Calculated properties

[r²SCAN] Al2 Pt1 in Fm-3m, H bound to the Al vacancy, H coordinated by 1 Pt and 1 Al: ħω_min of the three H normal modes (frozen host) = 48 meV, energy quantum of the second-highest of the three localised hydrogen vibrations with the host held fixed = 104 meV, highest vibrational mode energy ħω of H (host atoms fixed) = 154 meV
[r²SCAN ΔSCF on r²SCAN+rVV10 geometries] β-Si₃N₄ (0001) with surface densities of 6.0 nm⁻² for NH₂ and 6.0 nm⁻² for NH, N atom (in C10H24MoN3; bonded to 2 C and Mo) of the adsorbed product of the step N-H* + Mo(NtBu)2(NMe2)2 → N-Mo(NtBu)2(NMe2)* + HNMe2, adsorbed at an areal density of 0.67/nm² (remark: its lab check passed, but had no case like this; the product may have lower forms): N 1s core ionization energy (relative to the vacuum level of the surface with no adsorbate, calibrated using one experimental peak) = 402.31 eV, N 1s core-level shift with respect to the substrate line = 1.89 eV, initial-state contribution to the N 1s core-level shift relative to the substrate peak = 1.94 eV, final-state component of the N 1s CLS (referenced to the substrate line) = -0.05 eV
[DD-r²SCAN] wurtzite AlN in P6₃mc, N-on-Al antisite, spin magnetic moments of 2 and 1 μB in charge states -2 and -3, respectively, metastable in charge state -3 (remark: such barriers missed their lab check, and real ones can be far lower): classical e⁻ capture barrier (CCD curve crossing, q_initial = -2) = 0.03 eV, non-radiative electron-capture barrier by Marcus theory, starting from charge state -2 = 0.03 eV, non-radiative hole-capture barrier by Marcus theory, starting from charge state -3 = 1.61 eV
[a collision-limit estimate on PBE0-D3(BJ)] the gas-phase reaction TaF5(PMe3) → TaF5 + PMe3 (remark: not checked against measurements): upper bound on log10(k∞/s⁻¹) at 200 °C = 3.8, upper bound on log10(k∞/s⁻¹) at 300 °C = 6.1, upper bound on log10(k∞/s⁻¹) at 400 °C = 7.8
[PBEsol ΔSCF on HSE06 geometries] bilayer of a-Al₂O₃ on top of a-InGaZn₄O₇, O atom (bonded to 1 Si at 1.65 Å, 1 Ga at 1.90 Å and 1 Zn at 2.17 Å; bonded to the added Si; 3.9 Å into the amorphous InGaZn4O7 from the interface) at Si on Zn's site with added H (charge +1; 2.6 Å into the amorphous InGaZn4O7 from the interface) in a stack (remark: atoms' shifts narrowly missed their lab check; one small model of the interface; includes a wider rearrangement of the stack): defect-induced shift in the O 1s binding energy of the same atom = 1.90 eV, O 1s ΔBE, initial-state part (with defect minus without, same atom) = 1.40 eV, final-state (screening) contribution to the O 1s binding energy shift relative to the same atom in the defect-free structure = 0.50 eV
[r²SCAN+rVV10] T-phase (P42/nmc) HfO₂ (001) film with 6 layers of metal ions and vacuum on both sides, Miller indices referred to a 3.6 × 3.6 × 5.2 Å cell, 1 H₂O adsorbed per 25 Å² surface cell on each side (remark: not checked against measurements; the film left that phase as it relaxed, and what it became depends on the search): excess stress per surface in the direction of the 5.04 Å cell edge (positive values tensile) = -0.19 N/m, surface excess stress per side of the slab, at right angles to the 5.04 Å cell axis (negative if compressive) = 0.89 N/m, absolute excess shear stress per surface along the 5.04 Å lattice vector = 1.93 N/m
[DFT-LDA] o-HfO₂:Zr (Pca2₁, 50% of cations) with the dopants filling successive neighbouring cation planes stacked along [010], relaxed lattice, Hf₁₆Zr₁₆O₆₄ simulation cell: a lattice parameter = 5.197 Å, b lattice parameter = 4.997 Å, c = 5.014 Å
[a collision-limit estimate on r²SCAN-D4//PBE0-D3(BJ)] gas-phase reaction Rh(MeCp)(C4H6) → Rh(C4H6) + MeCp, C4H6: butadiene (remark: not checked against measurements): upper bound on log10(k∞/s⁻¹) at 200 °C = -25.6, upper bound on log10(k∞/s⁻¹) at 300 °C = -17.4, upper bound on log10(k∞/s⁻¹) at 400 °C = -11.7
[GGA-PBEsol] monoclinic (P21/c) ZrO2 with Sc on 6.25% of the cation sites and compensating vacancies on 1.56% of the O sites, clamped to the polar phase's (001) plane at -3% biaxial strain, in its own lowest orientation, one quasi-random Zr30Sc2O63 cell (remark: not checked against measurements): energy relative to the polar orthorhombic Pca2_1 film = -38.5 meV per formula unit
[r²SCAN+rVV10] a free-standing (101) film of 5 cation layers cut from tetragonal (P42/nmc) Hf0.5Zr0.5O2, indexed on a 3.6 × 3.6 × 5.2 Å cell, Hf and Zr in alternate planes, bare (remark: not checked against measurements; the k-mesh can miss a band edge): electron affinity measured from the bulk EC to the mean of the two surface vacuum levels = 2.82 eV
[r²SCAN] a-Ga-Zn-O (cation ratio Ga:Zn = 5:1), Ga atom (bonded to 4 O; 2.55 Å from the defect) at interstitial H (charge -1; as H on metal; nearest metals Ga at 1.7 Å, Ga at 2.0 Å, Ga at 2.5 Å, Zn at 2.9 Å and Ga at 3.1 Å) (remark: not checked against measurements; a learned potential made the glass; usually not the lowest form at this charge; without the cell's charged background, about 0.2 eV higher per unit of positive charge; with the core hole its sign may differ): Ga 1s binding energy shift without final-state effects, relative to the Ga average in the defect-free film = 0.34 eV, initial-state Ga 1s core-level binding energy shift relative to the same atom in the defect-free structure = -0.20 eV
[transition-state theory on ωB97M(2)//PBE0-D3(BJ) with Lindemann falloff] gas-phase reaction SiH3OCH(CH2N(CH3)2)(CH3) → CH3N(CH3)CH2C(CH3)O + SiH4 (remark: the same calculation in ωB97M-V missed its lab check on main-group rates): base-10 logarithm of the reaction rate constant in s⁻¹ at 300 °C in N₂ at 100 Pa = -10.7
[HSE06 on r²SCAN geometries] amorphous InGaZnO4 of low density (4.75 g/cm³), Zn atom (bonded to 4 O; 3.66 Å from the defect) at interstitial H (charge -1; as a hydroxyl; nearest metals Ga at 2.5 Å, Zn at 2.7 Å, In at 2.8 Å, In at 3.1 Å and In at 3.1 Å) (remark: such values missed their lab check; a learned potential made the glass; metals trap two of the electrons, and in HSE06 such forms are almost never as stable as charge +1; includes a lasting rearrangement of the glass; the sign means little, as η is near 1): ⁶⁷Zn quadrupole coupling constant (C_Q) = -26.6 MHz
[HSE06-D3//r²SCAN+rVV10] adsorbed W(CO)₆ on Si(111):H with every surface Si site bearing one H, molecular adsorbate, areal density 0.87 nm⁻² (remark: not checked against measurements): binding energy to the surface (negative if bound) = -0.43 eV
[ωB97X-D3(BJ)] intermediate in the gas-phase ligand metathesis RhCl₃ + BH₃ → RhHCl₂ + BH₂Cl, on the singlet surface, new bonds made with the old ones still present (remark: a ground state's spin is unsure): entropy with respect to the infinitely separated reactants (298 K, 1 bar) = -155.9 J/(mol K)
[LAK + Landauer transport] Σ11 (332)[1-10] symmetric tilt grain boundary in bcc W (remark: the same calculation in r2SCAN missed its lab check): RA = 2.24 fΩ m², mean electron reflectivity = 62.1 %, G/A (Landauer) = 0.2772 ×10¹⁵ S/m²
[rev-vdW-DF2] stepped Ir(211) with one Ir atom at a depth of 4.6 Å replaced by Mg (remark: this method missed its lab check on pure metals): substitutional formation energy E_form (Mg supplied by solid magnesium, Ir removed to solid iridium) = -0.51 eV
[r²SCAN+rVV10] wurtzite AlN:Zr with 6.25% cation-site substitution and 2.08% of cation sites vacant for charge compensation, (0001)-oriented film at +3% biaxial strain, single Al₄₄Zr₃N₄₈ special quasirandom structure, monodomain (remark: not checked against measurements): C11 = 323 GPa, C12 = 106 GPa, C13 = 111 GPa, C33 = 234 GPa, C44 = 126 GPa
[RPBE//rev-vdW-DF2] an adlayer of OH on Si-terminated tetragonal MoSi2(112), 1.24 nm² cell (remark: not checked against measurements; the surface itself rearranges; at best metastable in rev-vdW-DF2): ΔEf per adsorbate at 14.5 nm^-2 vs. H₂O(g) and H₂(g), mean = -0.52 eV, ΔEf per adsorbate at 19.4 nm^-2 vs. H₂O(g) and H₂(g), mean = -0.25 eV
[harmonic transition-state theory on optB88-vdW//rev-vdW-DF2] decomposition of adsorbed Al(CH₂CHCH₂)(CH₃) to adsorbed Al(CH₃) and adsorbed CH₂CHCH₂ on Al/Ni-terminated NiAl(110) (remark: the same calculation in rev-vdW-DF2 missed its lab check on barriers; no saddle was found on the path): 200 °C forward rate constant, log10(k/s⁻¹) = 8.9, 300 °C forward rate constant, log10(k/s⁻¹) = 9.6, 400 °C forward rate constant, log10(k/s⁻¹) = 10.1, log10 of the backward rate constant in site⁻¹ s⁻¹ at 300 °C and unit coverages = 10.4
[r²SCAN] Al3 Sc1 in Pm-3m, freestanding [111]-oriented nanowire, 1.68 nm in diameter,, 92 atoms/cell, cell formula Al₆₉Sc₂₃: broken-bond fraction of the ideal bulk-truncated structure (bulk bonds ≤ 3.47 Å) = 17 %, fraction of atoms with CN < CN_bulk in the ideal bulk-truncated structure = 54 %
[transition-state theory on HSE06-D3(BJ)//r²SCAN+rVV10] otherwise H-covered Si(110), reaction F* + H* → HF(g) (recombinative desorption) at two bonded surface atoms (Ge-F and Ge-H), 1.25 nm² cell (remark: r2SCAN+rVV10 missed its lab check on barriers): decadic logarithm of the kinetic constant for passing over the barrier, k in s⁻¹, at 400 °C = -2.7, decadic logarithm of the kinetic constant for passing over the barrier, k in s⁻¹, at 600 °C = 0.9, decadic logarithm of the kinetic constant for passing over the barrier, k in s⁻¹, at 800 °C = 3.3, decadic logarithm of the kinetic constant for passing over the barrier, k in s⁻¹, at 1000 °C = 4.8
[r²SCAN+rVV10//rev-vdW-DF2] reaction Ru(CH2CHCHCH2)(PhEt)* + O* → Ru(cyclo[C(CHCH3)CHCHCHCHCH])(CH2CHCHCH2)* + OH* on Ru(10-11), PhEt: ethylbenzene (remark: this method puts whole depositions too far uphill; a bond is so stretched that an adsorbate may be little more than its pieces): reaction energy for separately adsorbed reactants and products = -0.11 eV
[transition-state theory on r²SCAN+rVV10] a-SiO₂ with a surface OH coverage of 4.1 per nm², reaction O-H* + Hf(MeCp)2Me2 → O-Hf(MeCp)Me2* + MeCpH (Hf(MeCp)2Me2 = dimethylbis(methylcyclopentadienyl)hafnium), A = 1.45 nm², P = 10 Pa (remark: this method missed its lab check on sticking probabilities; one patch of a glass that a learned potential made; the saddle may be that of another motion; the slab has a lower form; with estimated vibrations): log10 A (s⁻¹), reaction from the adsorbed state, 250 °C = 11.1, log10 k_fwd (k_fwd in s⁻¹, adsorbed reactant) at 250 °C = -0.5